TlAl<sub>7</sub>Te<sub>16</sub>O<sub>44</sub> [P1, no. 1] by r2SCAN => modulus of rigidity 34 GPa, elastic modulus (E) 85 GPa
Hf<sub>2</sub>In [I4/mcm, no. 140] by r2SCAN+rVV10 => modulus of rigidity 52 GPa, elastic modulus (E) 136 GPa
LaY [R3m, no. 160] by r2SCAN => modulus of rigidity 22 GPa, elastic modulus (E) 54 GPa
In<sub>4</sub>Se<sub>3</sub>S<sub>2</sub> [C2/m, no. 12] by r2SCAN+rVV10 => modulus of rigidity 14 GPa, elastic modulus (E) 36 GPa
SrCa<sub>3</sub>Cu [P2<sub>1</sub>/m, no. 11] by r2SCAN => modulus of rigidity 7 GPa, elastic modulus (E) 18 GPa
antiperovskite Sr<sub>3</sub>GeO [Pnma, no. 62] by r2SCAN+rVV10 => modulus of rigidity 37 GPa, elastic modulus (E) 89 GPa
SrHgAs<sub>2</sub>O<sub>7</sub> [P-1, no. 2] by r2SCAN => modulus of rigidity 26 GPa, elastic modulus (E) 71 GPa
Zr<sub>3</sub>S<sub>4</sub> [C2/m, no. 12] by r2SCAN => modulus of rigidity 42 GPa, elastic modulus (E) 110 GPa
PdRh2Te6 [C2/m] by r2SCAN+rVV10 => modulus of rigidity 26 GPa, elastic modulus (E) 68 GPa
NbFe<sub>6</sub>Ge<sub>6</sub> [P6/mmm, no. 191] by r2SCAN => modulus of rigidity 92 GPa, elastic modulus (E) 228 GPa
MnAl<sub>7</sub>W<sub>8</sub>O<sub>32</sub> [Cm, no. 8] by r2SCAN+U => modulus of rigidity 118 GPa, elastic modulus (E) 299 GPa
NiRhAs [P4/nmm, no. 129] by r2SCAN => modulus of rigidity 72 GPa, elastic modulus (E) 193 GPa
Zr<sub>4</sub>BN<sub>2</sub> [Cmcm, no. 63] by r2SCAN+rVV10 => modulus of rigidity 120 GPa, elastic modulus (E) 300 GPa
TaBe12 [I4/mmm] by r2SCAN => modulus of rigidity 152 GPa, elastic modulus (E) 335 GPa; vs measured: Young's modulus = 310 GPa (266 K)
La<sub>3</sub>PtSn<sub>3</sub> [C2/m, no. 12] by r2SCAN => modulus of rigidity 34 GPa, elastic modulus (E) 87 GPa
Ni<sub>2</sub>Mn<sub>3</sub>O<sub>8</sub> [C2/m, no. 12] by r2SCAN+U+rVV10 => modulus of rigidity 81 GPa, elastic modulus (E) 209 GPa
GaAl3O6 [R-3] by r2SCAN+rVV10 => modulus of rigidity 147 GPa, elastic modulus (E) 371 GPa
MnCo<sub>2</sub>Al<sub>4</sub> [I4/mmm, no. 139] by r2SCAN => modulus of rigidity 89 GPa, elastic modulus (E) 217 GPa
TaCoGe [Pnma] by r2SCAN => modulus of rigidity 116 GPa, elastic modulus (E) 299 GPa
ScAl3N4 [Amm2] by r2SCAN+rVV10 => modulus of rigidity 87 GPa, elastic modulus (E) 227 GPa
PdAu<sub>7</sub> [Fm-3m, no. 225] by r2SCAN+rVV10 => modulus of rigidity 28 GPa, elastic modulus (E) 80 GPa
orthorhombic KSCN by r2SCAN+rVV10 => modulus of rigidity 12 GPa, elastic modulus (E) 31 GPa
Zr<sub>5</sub>Al<sub>3</sub>N [P6<sub>3</sub>/mcm, no. 193] by PBEsol => modulus of rigidity 75 GPa, elastic modulus (E) 188 GPa
Cr9CoB6 [I4/m] by r2SCAN => modulus of rigidity 193 GPa, elastic modulus (E) 441 GPa